Relaxed structures from a DFT study of Mg on Si's site at the perfect 60° dislocation in Si (Fd-3m)

They can include metastable forms and reference structures, such as a clean host or a free molecule. Learned potentials proposed many of the starting structures, and made any amorphous part.

The defect in the dipole's cell (MgSi575, charge -2), relaxed in r2SCAN:
576
Lattice="18.2425 -18.9558 -1.0481 21.6862 18.9558 0.6063 0 0 15.3992" pbc="T T T"
Si 23.82 -0.399 -0.183
Si 25.944 0.487 -0.191
Si 17.624 -2.762 -0.06
Si 19.825 -16.199 0.01
Si 22.109 -15.401 0.023
Si 22.258 -5.923 0.047
Si 15.476 -3.597 0.008
Si 22.077 -3.556 -0.019
Si 24.275 -2.746 -0.011
Si 15.479 -15.433 0.065
Si 15.634 -13.082 0.134
Si 22.274 -13.033 0.072
Si 17.839 -12.251 0.088
Si 24.548 -12.268 0.112
Si 17.888 -9.891 0.107
Si 24.596 -9.873 0.107
Si 20.098 -9.086 0.082
Si 13.5 -6.833 0.145
Si 20.049 -6.723 0.052
Si 26.846 -6.642 0.113
Si 15.641 -5.95 0.087
Si 29.061 -3.289 0.126
Si 11.298 -3.18 0.14
Si 13.538 -9.151 0.174
Si 26.852 -9.07 0.165
Si 29.1 -5.752 0.167
Si 11.339 -9.882 0.342
Si 31.54 -2.639 0.333
Si 10.893 -0.932 0.33
Si 32.232 -0.328 0.439
Si 9.128 -6.142 0.481
Si 38.807 -0.422 0.516
Si 34.506 0.397 0.513
Si 6.913 -6.784 0.602
Si 9.144 -3.857 0.585
Si 34.946 2.733 0.727
Si 4.993 -2.746 0.755
Si 30.792 3.84 0.89
Si 33.022 6.769 0.879
Si 5.437 -0.411 0.968
Si 7.71 0.31 1.038
Si 1.153 0.413 0.976
Si 30.808 6.125 1
Si 29.048 0.904 1.134
Si 8.401 2.618 1.133
Si 28.597 9.867 1.14
Si 28.638 3.152 1.331
Si 10.842 3.289 1.343
Si 10.841 5.741 1.298
Si 26.438 6.816 1.335
Si 13.093 9.036 1.325
Si 26.398 9.134 1.307
Si 24.302 13.068 1.349
Si 17.674 5.914 1.434
Si 24.288 5.951 1.401
Si 13.1 6.62 1.37
Si 19.886 6.712 1.432
Si 19.834 9.075 1.401
Si 15.343 9.862 1.378
Si 22.044 9.884 1.375
Si 22.095 12.242 1.394
Si 15.387 12.26 1.368
Si 17.667 13.021 1.416
Si 24.461 15.42 1.418
Si 15.621 2.724 1.495
Si 22.305 2.751 1.543
Si 17.828 3.549 1.514
Si 24.448 3.605 1.483
Si 17.874 15.39 1.482
Si 20.146 16.188 1.488
Si 13.974 -0.457 1.674
Si 20.535 -0.41 1.729
Si 27.179 -0.297 1.739
Si 16.112 0.388 1.662
Si 22.713 0.407 1.731
Si 18.756 -15.399 1.946
Si 18.742 -3.569 1.887
Si 25.542 -3.492 1.933
Si 14.371 -2.808 1.925
Si 20.919 -2.76 1.878
Si 16.519 -16.237 1.969
Si 18.928 -13.038 2.002
Si 21.167 -12.237 1.997
Si 21.22 -9.869 2.007
Si 16.792 -9.099 2.037
Si 23.458 -9.077 2.022
Si 16.737 -6.745 2.013
Si 23.422 -6.696 1.984
Si 18.92 -5.929 1.968
Si 25.658 -5.879 2.018
Si 12.361 -3.908 2.045
Si 27.797 -2.614 1.999
Si 14.572 -12.264 2.067
Si 14.609 -9.927 2.096
Si 27.975 -9.917 2.11
Si 30.221 -6.612 2.127
Si 12.435 -6.19 2.122
Si 32.515 -5.876 2.242
Si 10.235 -9.163 2.305
Si 32.634 -3.486 2.277
Si 34.991 -2.762 2.346
Si 31.17 0.706 2.26
Si 10.229 -6.863 2.366
Si 35.5 -0.429 2.436
Si 8.127 -2.951 2.546
Si 37.771 0.381 2.455
Si 5.866 -5.963 2.551
Si 5.943 -3.637 2.646
Si 33.951 3.611 2.669
Si 10.847 -0.899 2.775
Si 31.746 2.933 2.759
Si 34.052 5.941 2.775
Si 2.196 -0.397 2.901
Si 4.482 0.406 2.938
Si 8.57 -0.67 2.958
Si 4.955 2.744 2.995
Si 29.715 6.827 2.975
Si 29.697 9.129 3.036
Si 7.301 3.467 3.06
Si 7.421 5.859 3.094
Si 27.55 6.044 3.24
Si 9.71 6.602 3.198
Si 11.965 9.905 3.22
Si 25.31 9.935 3.226
Si 12.15 2.624 3.324
Si 14.289 5.868 3.313
Si 16.52 6.693 3.348
Si 23.182 6.745 3.318
Si 16.481 9.073 3.312
Si 23.132 9.094 3.294
Si 18.721 9.86 3.329
Si 18.773 12.228 3.338
Si 25.346 12.261 3.258
Si 21.015 13.03 3.333
Si 25.555 2.8 3.413
Si 14.399 3.488 3.389
Si 21.169 3.56 3.446
Si 27.647 3.717 3.365
Si 21.004 5.919 3.363
Si 21.208 15.39 3.399
Si 23.447 16.22 3.377
Si 12.689 0.305 3.503
Si 18.987 2.751 3.461
Si 17.217 -0.425 3.628
Si 19.377 0.404 3.621
Si 23.928 -0.389 3.678
Si 26.099 0.488 3.673
Si 22.106 -3.551 3.813
Si 17.617 -2.769 3.795
Si 24.326 -2.739 3.832
Si 19.821 -16.196 3.86
Si 15.462 -15.433 3.901
Si 22.104 -15.393 3.871
Si 22.272 -13.028 3.92
Si 17.837 -12.252 3.936
Si 20.1 -9.084 3.93
Si 20.051 -6.719 3.898
Si 15.638 -5.958 3.943
Si 22.264 -5.92 3.897
Si 15.476 -3.603 3.852
Si 11.222 -2.999 3.856
Si 15.627 -13.079 3.972
Si 24.545 -12.263 3.959
Si 17.888 -9.891 3.955
Si 24.594 -9.87 3.957
Si 26.851 -9.07 4.017
Si 13.511 -6.874 4.05
Si 26.839 -6.643 3.971
Si 29.093 -5.758 4.034
Si 29.07 -3.307 3.975
Si 13.54 -9.184 4.054
Si 11.335 -9.907 4.197
Si 31.503 -2.645 4.194
Si 32.053 -0.306 4.208
Si 9.137 -6.096 4.319
Si 34.4 0.406 4.326
Si 6.924 -6.756 4.444
Si 9.137 -3.798 4.411
Si 38.806 -0.429 4.367
Si 5.027 -2.748 4.62
Si 34.919 2.732 4.561
Si 33.011 6.741 4.737
Si 1.135 0.419 4.817
Si 30.799 3.781 4.769
Si 5.543 -0.422 4.858
Si 30.798 6.079 4.862
Si 7.884 0.29 4.975
Si 8.436 2.627 4.994
Si 28.6 9.891 4.984
Si 26.426 6.856 5.131
Si 26.395 9.166 5.127
Si 10.858 3.3 5.201
Si 10.848 5.751 5.152
Si 24.289 5.958 5.232
Si 13.099 6.639 5.213
Si 13.085 9.067 5.168
Si 15.342 9.866 5.228
Si 22.048 9.881 5.23
Si 22.099 12.24 5.248
Si 15.384 12.261 5.228
Si 24.311 13.063 5.21
Si 15.614 2.717 5.343
Si 28.714 2.979 5.324
Si 24.437 3.61 5.312
Si 17.673 5.909 5.287
Si 19.886 6.706 5.286
Si 19.837 9.071 5.254
Si 17.662 13.018 5.264
Si 17.833 15.386 5.315
Si 24.489 15.417 5.281
Si 20.12 16.185 5.324
Si 22.297 2.755 5.38
Si 17.825 3.542 5.367
Si 13.843 -0.503 5.498
Si 16.01 0.372 5.498
Si 22.708 0.41 5.543
Si 20.544 -0.41 5.551
Si 18.746 -3.573 5.726
Si 20.922 -2.76 5.707
Si 27.239 -0.318 5.675
Si 16.503 -16.233 5.811
Si 18.747 -15.402 5.794
Si 21.163 -12.24 5.848
Si 23.417 -6.701 5.838
Si 18.928 -5.931 5.819
Si 12.29 -3.739 5.811
Si 25.536 -3.501 5.797
Si 14.374 -2.812 5.767
Si 27.795 -2.644 5.847
Si 18.923 -13.042 5.852
Si 14.59 -12.277 5.923
Si 21.217 -9.871 5.857
Si 16.798 -9.097 5.888
Si 23.456 -9.082 5.875
Si 16.746 -6.742 5.863
Si 12.387 -6.064 5.939
Si 25.653 -5.886 5.879
Si 14.627 -9.951 5.955
Si 27.975 -9.911 5.964
Si 30.218 -6.602 6.002
Si 10.239 -9.145 6.146
Si 32.513 -5.865 6.099
Si 32.628 -3.471 6.143
Si 10.221 -6.843 6.206
Si 34.986 -2.757 6.195
Si 31.366 0.651 6.228
Si 35.458 -0.418 6.251
Si 37.748 0.385 6.286
Si 5.883 -5.959 6.407
Si 8.19 -2.951 6.421
Si 29.086 0.88 6.413
Si 5.988 -3.629 6.513
Si 33.995 3.62 6.535
Si 31.808 2.934 6.635
Si 34.07 5.947 6.63
Si 2.177 -0.393 6.725
Si 4.444 0.418 6.745
Si 4.954 2.749 6.835
Si 29.707 6.849 6.815
Si 8.772 -0.727 6.916
Si 7.301 3.482 6.9
Si 7.42 5.869 6.939
Si 29.7 9.148 6.876
Si 9.709 6.609 7.047
Si 27.571 3.889 7.134
Si 27.503 6.171 7.059
Si 23.142 9.086 7.146
Si 11.965 9.912 7.076
Si 25.328 9.91 7.086
Si 25.364 12.246 7.115
Si 12.152 2.592 7.181
Si 25.537 2.826 7.232
Si 14.396 3.478 7.235
Si 14.286 5.859 7.154
Si 21.014 5.915 7.214
Si 16.516 6.689 7.197
Si 23.199 6.734 7.17
Si 16.478 9.07 7.161
Si 18.718 9.857 7.175
Si 18.769 12.225 7.186
Si 21.009 13.028 7.179
Si 21.199 15.387 7.229
Si 23.432 16.224 7.207
Si 18.996 2.748 7.311
Si 21.181 3.556 7.299
Si 17.221 -0.42 7.445
Si 12.753 0.279 7.426
Si 23.812 -0.399 7.506
Si 19.396 0.4 7.452
Si 25.932 0.498 7.472
Si 22.074 -3.557 7.646
Si 17.626 -2.763 7.638
Si 19.825 -16.2 7.706
Si 22.109 -15.401 7.72
Si 15.477 -3.597 7.707
Si 24.269 -2.747 7.669
Si 15.477 -15.434 7.765
Si 15.633 -13.083 7.834
Si 22.274 -13.033 7.77
Si 17.838 -12.251 7.788
Si 24.547 -12.268 7.812
Si 17.888 -9.892 7.806
Si 24.595 -9.873 7.811
Si 20.098 -9.087 7.782
Si 13.5 -6.833 7.845
Si 20.049 -6.723 7.751
Si 26.842 -6.642 7.83
Si 15.641 -5.95 7.787
Si 22.259 -5.923 7.751
Si 29.037 -3.282 7.839
Si 11.299 -3.18 7.843
Si 13.539 -9.15 7.874
Si 26.851 -9.07 7.872
Si 29.092 -5.748 7.913
Si 11.34 -9.882 8.041
Si 10.894 -0.932 8.032
Si 31.527 -2.638 8.082
Si 9.128 -6.142 8.181
Si 38.806 -0.423 8.205
Si 32.222 -0.328 8.152
Si 34.499 0.396 8.222
Si 6.914 -6.784 8.303
Si 9.145 -3.856 8.288
Si 34.943 2.732 8.429
Si 4.993 -2.747 8.453
Si 30.792 3.841 8.596
Si 33.022 6.769 8.579
Si 5.438 -0.411 8.666
Si 7.711 0.31 8.737
Si 1.153 0.413 8.668
Si 30.808 6.126 8.7
Si 8.401 2.618 8.832
Si 28.597 9.866 8.84
Si 29.03 0.899 8.863
Si 28.64 3.152 9.036
Si 10.842 3.289 9.041
Si 10.841 5.741 8.996
Si 26.438 6.816 9.037
Si 13.093 9.035 9.006
Si 26.398 9.134 9.008
Si 24.303 13.068 9.047
Si 17.676 5.913 9.133
Si 24.294 5.939 9.096
Si 13.1 6.619 9.052
Si 19.888 6.71 9.131
Si 19.835 9.074 9.101
Si 15.342 9.865 9.075
Si 22.046 9.881 9.075
Si 22.096 12.239 9.093
Si 15.383 12.264 9.084
Si 17.665 13.022 9.111
Si 17.868 15.39 9.148
Si 24.462 15.419 9.115
Si 15.624 2.723 9.194
Si 22.308 2.749 9.24
Si 17.831 3.547 9.214
Si 24.457 3.588 9.176
Si 20.143 16.188 9.162
Si 13.977 -0.457 9.374
Si 20.538 -0.412 9.424
Si 27.112 -0.261 9.394
Si 16.116 0.387 9.362
Si 22.714 0.407 9.43
Si 18.759 -15.399 9.643
Si 18.754 -3.567 9.58
Si 25.5 -3.481 9.599
Si 14.376 -2.808 9.627
Si 20.936 -2.761 9.567
Si 27.654 -2.522 9.613
Si 16.526 -16.237 9.665
Si 18.929 -13.038 9.7
Si 21.166 -12.238 9.696
Si 21.22 -9.869 9.706
Si 16.794 -9.098 9.737
Si 23.456 -9.079 9.725
Si 16.739 -6.744 9.712
Si 23.429 -6.695 9.688
Si 18.923 -5.928 9.669
Si 25.662 -5.873 9.735
Si 12.365 -3.908 9.747
Si 14.573 -12.263 9.767
Si 14.61 -9.926 9.795
Si 27.977 -9.924 9.814
Si 12.436 -6.19 9.823
Si 30.221 -6.661 9.859
Si 10.236 -9.164 10.005
Si 32.508 -5.868 9.954
Si 32.699 -3.472 10.003
Si 35.028 -2.768 10.022
Si 31.169 0.693 9.987
Si 10.23 -6.864 10.066
Si 35.52 -0.429 10.134
Si 37.781 0.38 10.148
Si 8.125 -2.951 10.247
Si 5.865 -5.963 10.251
Si 5.94 -3.636 10.347
Si 33.951 3.611 10.374
Si 10.848 -0.898 10.476
Si 31.746 2.926 10.46
Si 34.053 5.941 10.474
Si 2.193 -0.398 10.596
Si 4.48 0.405 10.635
Si 8.57 -0.669 10.658
Si 4.953 2.741 10.693
Si 29.714 6.826 10.676
Si 29.697 9.128 10.736
Si 7.299 3.464 10.758
Si 7.419 5.854 10.793
Si 27.549 6.042 10.942
Si 9.708 6.599 10.896
Si 11.978 9.881 10.899
Si 25.309 9.936 10.926
Si 12.15 2.624 11.022
Si 14.287 5.873 11.006
Si 16.521 6.693 11.045
Si 23.188 6.734 11.018
Si 16.48 9.073 11.01
Si 23.134 9.087 10.994
Si 18.719 9.861 11.025
Si 18.773 12.23 11.035
Si 25.345 12.262 10.958
Si 21.014 13.031 11.029
Si 25.553 2.791 11.118
Si 14.399 3.492 11.084
Si 21.174 3.559 11.146
Si 27.643 3.715 11.068
Si 21.005 5.918 11.063
Si 21.197 15.391 11.086
Si 23.439 16.22 11.069
Si 12.691 0.306 11.203
Si 18.992 2.748 11.161
Si 17.223 -0.424 11.33
Si 19.386 0.401 11.322
Si 23.922 -0.39 11.378
Si 26.089 0.484 11.382
Si 22.11 -3.547 11.515
Si 17.633 -2.767 11.495
Si 24.323 -2.739 11.534
Si 19.82 -16.2 11.559
Si 15.486 -15.414 11.6
Si 22.099 -15.401 11.57
Si 22.265 -13.038 11.619
Si 17.846 -12.244 11.635
Si 20.103 -9.081 11.63
Si 20.056 -6.716 11.598
Si 15.641 -5.957 11.642
Si 22.267 -5.917 11.599
Si 15.488 -3.601 11.552
Mg 29.166 -3.217 11.621
Si 11.222 -2.999 11.556
Si 15.639 -13.065 11.672
Si 24.534 -12.28 11.658
Si 17.893 -9.885 11.655
Si 24.583 -9.895 11.657
Si 26.826 -9.093 11.716
Si 13.513 -6.873 11.749
Si 26.859 -6.686 11.672
Si 29.095 -5.85 11.746
Si 13.542 -9.184 11.754
Si 11.337 -9.907 11.897
Si 31.694 -2.572 11.935
Si 32.169 -0.279 11.915
Si 9.137 -6.096 12.019
Si 34.46 0.453 12.029
Si 6.923 -6.757 12.144
Si 9.136 -3.798 12.111
Si 38.81 -0.43 12.064
Si 5.017 -2.747 12.32
Si 34.955 2.76 12.262
Si 33.012 6.741 12.437
Si 1.135 0.416 12.516
Si 30.798 3.779 12.47
Si 5.538 -0.423 12.557
Si 30.799 6.077 12.562
Si 7.881 0.29 12.675
Si 8.434 2.625 12.693
Si 28.599 9.891 12.684
Si 26.425 6.856 12.831
Si 26.394 9.166 12.827
Si 10.857 3.299 12.9
Si 10.848 5.748 12.85
Si 24.292 5.95 12.938
Si 13.1 6.635 12.911
Si 13.086 9.057 12.866
Si 15.342 9.863 12.927
Si 22.046 9.881 12.927
Si 22.097 12.242 12.946
Si 15.39 12.257 12.925
Si 24.308 13.064 12.909
Si 15.613 2.723 13.043
Si 28.714 2.967 13.02
Si 24.442 3.599 13.024
Si 17.672 5.909 12.985
Si 19.885 6.708 12.985
Si 19.834 9.074 12.953
Si 17.665 13.018 12.963
Si 17.846 15.385 13.012
Si 24.477 15.419 12.98
Si 20.125 16.185 13.021
Si 22.299 2.755 13.084
Si 17.827 3.541 13.066
Si 13.845 -0.502 13.198
Si 16.011 0.375 13.198
Si 22.713 0.412 13.247
Si 20.55 -0.412 13.258
Si 18.758 -3.57 13.434
Si 20.938 -2.761 13.419
Si 27.206 -0.329 13.411
Si 16.511 -16.232 13.512
Si 18.752 -15.402 13.496
Si 21.163 -12.241 13.548
Si 23.425 -6.701 13.537
Si 18.931 -5.929 13.519
Si 12.293 -3.739 13.509
Si 25.512 -3.494 13.524
Si 14.378 -2.811 13.464
Si 18.925 -13.041 13.553
Si 14.592 -12.275 13.623
Si 21.217 -9.872 13.558
Si 16.8 -9.095 13.588
Si 23.454 -9.084 13.572
Si 16.748 -6.74 13.563
Si 12.387 -6.064 13.638
Si 25.658 -5.885 13.563
Si 27.7 -2.614 13.613
Si 14.629 -9.95 13.655
Si 27.977 -9.918 13.659
Si 30.228 -6.657 13.674
Si 10.239 -9.146 13.845
Si 32.515 -5.864 13.789
Si 32.727 -3.467 13.84
Si 10.222 -6.843 13.905
Si 35.04 -2.763 13.921
Si 31.381 0.649 13.911
Si 35.484 -0.416 13.952
Si 37.763 0.385 13.991
Si 5.882 -5.958 14.107
Si 8.186 -2.95 14.119
Si 29.09 0.855 14.084
Si 5.983 -3.628 14.211
Si 33.999 3.623 14.232
Si 31.811 2.93 14.333
Si 34.072 5.948 14.33
Si 2.172 -0.393 14.428
Si 4.441 0.417 14.446
Si 4.952 2.747 14.535
Si 29.707 6.847 14.514
Si 8.77 -0.727 14.615
Si 7.299 3.479 14.601
Si 7.418 5.864 14.638
Si 29.7 9.147 14.575
Si 9.708 6.606 14.747
Si 27.569 3.884 14.829
Si 27.503 6.167 14.757
Si 23.14 9.089 14.845
Si 11.979 9.886 14.793
Si 25.326 9.911 14.786
Si 25.362 12.248 14.814
Si 12.151 2.593 14.881
Si 14.393 3.482 14.937
Si 14.282 5.866 14.859
Si 21.012 5.917 14.914
Si 16.516 6.689 14.897
Si 23.196 6.737 14.869
Si 16.477 9.069 14.86
Si 18.716 9.859 14.876
Si 18.77 12.228 14.886
Si 21.009 13.029 14.88
Si 21.189 15.389 14.937
Si 23.424 16.225 14.913
Si 18.995 2.749 15.012
Si 25.536 2.822 14.964
Si 21.179 3.557 14.999
Si 17.22 -0.419 15.146
Si 12.752 0.279 15.125
Si 19.396 0.401 15.153
